Calculated properties

With r2SCAN+rVV10, we obtain for K in an interstitial position (K_i) in cristobalite-like GeSe2 in I-42d, tetragonal a nearest-neighbour K–Se distance, charge state +1 of 2.87 Å.